{"formula": "hexagonal La2O3", "sg": "P-3m1", "case": "N on O's site next to Si on La's site, charge -1, spin 1/2, on the O site with 4 La at a mean 2.39 Å, about C1 symmetry", "xc": "PBEsol on HSE06 geometries", "remark": "this charge is never the stable one; the cell is far too small for this state", "net spin on all the La atoms [electrons]": 0.58, "net spin on all the N atoms [electrons]": 0.00, "net spin on all the O atoms [electrons]": 0.42, "net spin on all the Si atoms [electrons]": 0.00}